Calculated properties

With DFT-r2SCAN, we obtain for an O atom (bonded to 3 Ga; 3.78 Å from the defect) at an O vacancy (charge +2; the missing O was bonded to 3 Ga; nearest metals Ga at 1.4 Å, Ga at 2.2 Å, Ga at 2.4 Å, Ga at 3.4 Å and Ga at 3.5 Å) in amorphous indium gallium oxide with an atomic In:Ga ratio of 1:5 (remark: such values missed their lab check; a learned potential made the glass; the structure isn't a minimum in HSE06; includes a lasting rearrangement of the glass) a ¹⁷O QCC (C_Q) of 5.34 MHz and an EFG asymmetry parameter η of 0.58.